Calculated properties

According to harmonic transition-state theory on optB88-vdW//rev-vdW-DF2, the reaction Co(acac)* + O* → Co* + CH3C(O)2CHC(CH3)O* on Co(0001) (acac: acetylacetonate) (remark: the same calculation in rev-vdW-DF2 missed its lab check on barriers; only an estimate, as no saddle converged) has a common logarithm of the rate constant of the forward reaction in s⁻¹ per site, at 200 °C and unit coverages of -2.1, a common logarithm of the rate constant of the forward reaction in s⁻¹ per site, at 300 °C and unit coverages of 0.4, a common logarithm of the rate constant of the forward reaction in s⁻¹ per site, at 400 °C and unit coverages of 2.2 and a base-10 logarithm of the per-site reverse rate constant in s⁻¹ at 300 °C and unit coverages of 9.7.

According to harmonic transition-state theory on rev-vdW-DF2, the reaction MoCp(CO)2(NO)* → Mo(cyclo[CCHCHCHCH])(CO)2(NO)* + H* on Mo(110) precovered with 1.7 (Cp) per nm² (1.75 nm² cell) (remark: this method missed its lab check on clean surfaces' barriers; an adsorbed state may be short-lived; it may split as it lands; the barrier may be too high, as the path starts above the reactants' lowest state; may be too fast, as any rise to the separated fragments isn't counted) has a log10 of the forward rate constant in s⁻¹ at 200 °C of -10.8, a log10 of the forward rate constant in s⁻¹ at 300 °C of -6.8 and a log10 of the forward rate constant in s⁻¹ at 400 °C of -3.9.

At the harmonic transition-state theory on RPBE//rev-vdW-DF2 level, the reaction AlH(acac)* → Al(acac)* + H* on Al/Ir-terminated IrAl(110) (acac: acetylacetonate) (remark: a bond is so stretched that an adsorbate may be little more than its pieces) shows a log10 of the forward rate constant in s⁻¹ at 200 °C of 11.5, a log10 of the forward rate constant in s⁻¹ at 300 °C of 11.8 and a log10 of the forward rate constant in s⁻¹ at 400 °C of 12.1.

According to harmonic transition-state theory on RPBE//rev-vdW-DF2, the reaction Ta(NH2)Br3* → Ta(NH)Br3* + H* on N-terminated ε-TaN(10-11) has a log10 of the forward rate constant in s⁻¹ at 200 °C of 3.4, a log10 of the forward rate constant in s⁻¹ at 300 °C of 5.1, a log10 of the forward rate constant in s⁻¹ at 400 °C of 6.3 and a base-10 logarithm of the per-site reverse rate constant in s⁻¹ at 300 °C and unit coverages of -3.6.

At the harmonic transition-state theory on optB88-vdW//rev-vdW-DF2 level, the reaction Al(acac)Cl2* → AlCl2* + acac* on Al-terminated θ-CuAl2(001) (acac: acetylacetonate) (remark: the same calculation in rev-vdW-DF2 missed its lab check on barriers; an adsorbate has partly split; DFT didn't follow the whole path) shows a log10 of the forward rate constant in s⁻¹ at 200 °C of 2.1, a log10 of the forward rate constant in s⁻¹ at 300 °C of 4.1 and a log10 of the forward rate constant in s⁻¹ at 400 °C of 5.5.

According to harmonic transition-state theory on optB88-vdW//rev-vdW-DF2, the reaction Al(iPr-amd)* → Al* + iPr-amd* on Cu(111) (iPr-amd: N,N'-diisopropylacetamidinate) (remark: the same calculation in rev-vdW-DF2 missed its lab check on barriers) has a log10 of the forward rate constant in s⁻¹ at 200 °C of -9.1, a log10 of the forward rate constant in s⁻¹ at 300 °C of -5.6, a log10 of the forward rate constant in s⁻¹ at 400 °C of -3.2 and a base-10 logarithm of the per-site reverse rate constant in s⁻¹ at 300 °C and unit coverages of 11.3.

At the harmonic transition-state theory on rev-vdW-DF2 level, the reaction MoO2(NH3)Br2* → MoO2Br2* + NH3* on Mo/N-terminated β-Mo2N(001) (remark: this method missed its lab check on barriers) shows a log10 of the forward rate constant in s⁻¹ at 200 °C of 4.9, a log10 of the forward rate constant in s⁻¹ at 300 °C of 6.5 and a log10 of the forward rate constant in s⁻¹ at 400 °C of 7.6.

According to harmonic transition-state theory on r2SCAN+rVV10//rev-vdW-DF2, the reaction Al(N(CH3)2)(C2H5)2* → Al(N(CH3)2)(C2H5)* + C2H5* on Al-terminated Al3Ta(110) (remark: the same calculation in rev-vdW-DF2 missed its lab check on barriers; no saddle was found on the path) has a log10 of the forward rate constant in s⁻¹ at 200 °C of 11.8, a log10 of the forward rate constant in s⁻¹ at 300 °C of 12.2, a log10 of the forward rate constant in s⁻¹ at 400 °C of 12.5, a base-10 logarithm of the per-site reverse rate constant in s⁻¹ at 300 °C and unit coverages of 12.4 and a log10 of the reaction probability per gas-surface collision at 300 °C of 0.0.

At the harmonic transition-state theory on RPBE//rev-vdW-DF2 level, bond scission in C2H5* to give CH3* and CH2* on ZrSi2(021) with Si termination (axis convention c < a < b) shows a log10 of the forward rate constant in s⁻¹ at 200 °C of -10.7, a log10 of the forward rate constant in s⁻¹ at 300 °C of -6.5, a log10 of the forward rate constant in s⁻¹ at 400 °C of -3.5 and a base-10 logarithm of the per-site reverse rate constant in s⁻¹ at 300 °C and unit coverages of -7.5.

At the harmonic transition-state theory on rev-vdW-DF2 level, the surface reaction cyclo[CH2CH2CHCHCH](ads) → CpH(ads) + H(ads) on Al/Co-terminated CoAl(110) (remark: this method missed its lab check on barriers) shows a log10 of the forward rate constant in s⁻¹ at 200 °C of 9.4, a log10 of the forward rate constant in s⁻¹ at 300 °C of 9.9, a log10 of the forward rate constant in s⁻¹ at 400 °C of 10.3 and a base-10 logarithm of the per-site reverse rate constant in s⁻¹ at 300 °C and unit coverages of 3.0.

At the harmonic transition-state theory on rev-vdW-DF2 level, the reaction Co(CH2CHCH2)(CO)* → Co(CO)* + CH2CHCH2* on Si-terminated CoSi2(111) (remark: this method missed its lab check on barriers) shows a log10 of the forward rate constant in s⁻¹ at 200 °C of 7.2, a log10 of the forward rate constant in s⁻¹ at 300 °C of 8.4, a log10 of the forward rate constant in s⁻¹ at 400 °C of 9.3 and a base-10 logarithm of the per-site reverse rate constant in s⁻¹ at 300 °C and unit coverages of 5.3.

According to harmonic transition-state theory on RPBE//rev-vdW-DF2, dissociation of adsorbed AlH3Cl into AlH2Cl* and H* on Al-terminated RuAl(100) has a log10 of the forward rate constant in s⁻¹ at 200 °C of 4.5, a log10 of the forward rate constant in s⁻¹ at 300 °C of 6.2, a log10 of the forward rate constant in s⁻¹ at 400 °C of 7.3 and a base-10 logarithm of the per-site reverse rate constant in s⁻¹ at 300 °C and unit coverages of 8.9.